{"compound": "α-cristobalite SiO2(101) with 4.9 single silanols per nm²", "system": "surface O atom (bonded to Si, and to Ga of the adsorbate; 0.4 Å below the adsorbate-free surface's top heavy atom) beside the adsorbed product of the step O-GaCl2* + Sb(SiMe3)3 → O-GaCl(Sb(SiMe3)2)* + SiMe3Cl (earlier: GaCl3 monomer binds at O-H and loses Cl as HCl), coverage 0.61 per nm²", "method": "HSE06 ΔSCF on r²SCAN+rVV10 geometries", "remark": "its lab check passed, but had no case like this; the product may have lower forms; less sure, as electrons probably drifted into a level that the hole pulls down", "O 1s core ionization energy (relative to the vacuum level of the surface with no adsorbate, calibrated using one experimental peak) [eV]": 536.40, "O 1s binding energy shift relative to the substrate peak [eV]": -1.55}
{"compound": "bare monoclinic HfO2(-111)", "system": "surface O atom (bonded to 3 Hf, and to Zr of the adsorbate; 0.5 Å below the adsorbate-free surface's top heavy atom; one of 2 alike) beside the adsorbed product of the step Zr(NMe2)4 → Zr(NMe2)3* + NMe2*, coverage 0.76 per nm²", "method": "r²SCAN ΔSCF on r²SCAN+rVV10 geometries", "remark": "its lab check passed, but had no case like this; the product may have lower forms", "O 1s core ionization energy (relative to the vacuum level of the surface with no adsorbate, calibrated using one experimental peak) [eV]": 535.47, "O 1s binding energy shift relative to the substrate peak [eV]": -0.02, "O 1s CLS in the initial-state approximation, relative to the substrate peak [eV]": 0.11, "O 1s XPS shift due to final-state effects, measured from the substrate's own peak [eV]": -0.13}